According to r²SCAN, F_i defect in amorphous Ga-Zn oxide, cation ratio Ga:Zn = 1:1 (mean across sites) (remark: a learned potential made the glass; not checked against measurements; a lower hop is often missed; one hop doesn't show how mobile it is) has a smallest single-hop migration energy barrier for F at charge -1 of 1.02 eV.
At the HSE level, F_i in amorphous InGaZnO$_4$ with a low mass density of 5.24 g/cm³ (mean over 3 sites with 2 Zn around the defect's anion) (remark: a learned potential made the glass; not checked against measurements; a lower hop is often missed; one hop doesn't show how mobile it is) shows a smallest single-hop migration energy barrier for F at charge -1 of 0.66 eV.
According to HSE, H interstitial in 1:4:1 (In:Ga:Zn) amorphous In-Ga-Zn oxide (4-site average, 2 Ga around the site) (remark: a learned potential made the glass; not checked against measurements; in r2SCAN it would probably ionise first at some sites; a larger cell would probably lower r2SCAN's barrier at some sites) has a minimum barrier for a single hop converting M–H to hydroxyl, q = -1 of 1.25 eV.
According to r²SCAN, an interstitial N$_2$ molecule in a-GaZnO with Ga:Zn = 1:2 (void-adjacent site average) (remark: a learned potential made the glass; not checked against measurements; a lower hop is often missed; one hop doesn't show how mobile it is) has an E$_{mig}$ of the lowest-barrier single jump of N$_2$ at q = 0 of 1.51 eV.
At the HSE06 (relaxed in HSE06) level, F on O's site in amorphous Ga-Zn oxide (Ga:Zn = 5:1) (mean over sites) (remark: a learned potential made the glass; not checked against measurements; a lower hop is often missed; one hop doesn't show how mobile it is) shows a smallest single-hop migration energy barrier for F at charge +1 of 1.29 eV.
At the HSE level, interstitial H in non-crystalline SnO$_2$ (mean across sites) (remark: a learned potential made the glass; not checked against measurements; only 4 of 18 sites gave a value; in r2SCAN it would probably ionise first at some sites; a larger cell would probably lower r2SCAN's barrier at some sites) shows a minimum barrier for a single hop converting M–H to hydroxyl, q = -1 of 0.73 eV.
At the DD-PBE0 level, interstitial F in amorphous In-Zn oxide (In:Zn = 1:3) (mean over sites) (remark: a learned potential made the glass; not checked against measurements; a lower hop is often missed; one hop doesn't show how mobile it is) shows a smallest single-hop migration energy barrier for F at charge -1 of 0.81 eV.
According to HSE, interstitial H in amorphous In-Sn oxide (In:Sn = 1:1) (mean over sites) (remark: a learned potential made the glass; not checked against measurements) has a smallest single-jump barrier for the proton to move to another O, charge +1 of 0.80 eV.
According to DD-PBE0, V_O in a-Ga-Sn-O (Ga:Sn = 1:1) (mean across sites) (remark: a learned potential made the glass; not checked against measurements; in r2SCAN it would probably ionise first at most sites; a larger cell would probably lower r2SCAN's barrier at most sites) has a lowest single-hop migration barrier of the vacancy in charge state 0 of 1.73 eV.
At the HSE06 (relaxed in HSE06) level, hydrogen-occupied oxygen vacancy (one H) in a-In-Hf-Zn-O, metal atomic ratio In:Hf:Zn = 3:1:2 (mean across sites) (remark: a learned potential made the glass; not checked against measurements) shows a minimum barrier for a single hop converting M–H to hydroxyl, q = +1 of 1.39 eV.
According to DD-PBE0, O interstitial in 4:2:3 (In:Ga:Zn) amorphous In-Ga-Zn oxide (mean across sites) (remark: a learned potential made the glass; not checked against measurements; it may sooner change its charge at most sites; a lower hop is often missed) has a lowest single-hop barrier (charge 0, the O-O bond passes to another pair of O) of 1.41 eV.
According to HSE, an interstitial O2 molecule in amorphous In-Ga-Zn oxide (In:Ga:Zn = 1:1:2) (mean over sites beside voids) (remark: a learned potential made the glass; not checked against measurements; it may sooner change its charge at most sites; a lower hop is often missed; one hop doesn't show how mobile it is; the sites that gave a value needn't be typical) has an E$_{mig}$ of the lowest-barrier single jump of O$_2$ at q = 0 of 1.80 eV.
According to HSE, H_i defect in amorphous In-Al oxide, cation ratio In:Al = 2:1 (mean across sites) (remark: a learned potential made the glass; not checked against measurements; in r2SCAN it would probably ionise first at some sites) has a ΔE‡ of the lowest-barrier H hop among metals, defect charge -1 of 0.83 eV.
According to HSE, an O vacancy in amorphous In-Ti oxide (In:Ti = 5:1) (mean over 4 sites with 4 In around the O site) (remark: a learned potential made the glass; not checked against measurements) has a lowest single-hop migration barrier of the vacancy in charge state +2 of 0.54 eV.
According to DD-PBE0, Cl interstitial in 1:2:1 (In:Ga:Zn) amorphous In-Ga-Zn oxide (mean across sites) (remark: a learned potential made the glass; not checked against measurements; a lower hop is often missed; one hop doesn't show how mobile it is) has a smallest single-hop migration energy barrier for Cl at charge -1 of 1.32 eV.
At the HISS level, O interstitial in 2:3:1 (In:Ga:Zn) amorphous In-Ga-Zn oxide (mean across sites) (remark: a learned potential made the glass; not checked against measurements; it may sooner change its charge at some sites; a lower hop is often missed) shows a lowest single-hop barrier (charge -2, the spare oxide ion moves on) of 0.91 eV.